## Rb2ZrCl4Br2 in I4/mmm, no. 139
GGA-PBEsol results
remark: doubtful
electron effective mass: 1.52 m_e

## IBr3Cl4 in Pm, no. 6
rVV10 results
bulk modulus: 13 GPa